Task: estimate the r2SCAN molecular dynamics result for the recoil ejection of SiF from the surface of β-Si3N4(0001) with 6.0 NH2 and 6.0 NH per nm², then modified (NH2 replaced by F: 0.7 per nm²) (single 21.81 eV recoil event, entire SiF fragment knocked perpendicularly away from the surface, initially held by 3 Si–N bonds with its Si atom 2.32 Å lower than the highest atom, lateral cell area 1.50 nm², 0 K).
Answer: F_restoring on SiF at t = 5.73 fs 7.72 eV/Å, F_restoring on SiF at t = 11.62 fs 9.47 eV/Å, F_restoring on SiF at t = 18.99 fs 7.23 eV/Å, F_restoring on SiF at t = 27.11 fs 5.11 eV/Å, F_restoring on SiF at t = 37.54 fs 3.17 eV/Å and F_restoring on SiF at t = 47.81 fs 3.22 eV/Å